DFT results

Q: What does HISS give for a C dangling bond with three Si back bonds near the interface of SiO₂ on 4H-SiC{0001} polar faces (0.8 Å into the 4H-SiC from interface 2, the C face, (000-1), of 4H-SiC against SiO2, total charge +1, reaction: C-H → bare C + H in a nearby bond) (remark: one path at one site in one model; the same calculation in HSE06 missed its lab check)?
A: The energy of the transition state relative to the neutral passivated site alone and a hole at the valence edge of 4H-SiC is 3.15 eV and the energy of the final state relative to the neutral passivated site alone and a hole at the valence edge of 4H-SiC is 2.13 eV.